Calculated properties

compound; case; method; remark; log10(θ) at adsorption-desorption equilibrium for the intact molecule, 250 °C, reactions ignored
a-SiO2 slab with 4.1 surface OH per nm²; "bis(cyclopentadienyl)ruthenium adsorbed on a full inhibitor layer of butylphosphonic acid (bound by BuPO3H2 + OH* → PC4H10O3* + H2O; 3.4 per nm²), at a gas pressure of 10 Pa, in a 1.45 nm² simulation cell"; transition-state theory on HSE06-D3(BJ)//r²SCAN+rVV10; "not checked against measurements; one patch of a glass that a learned potential made; the slab has a lower form; with estimated vibrations"; -5.5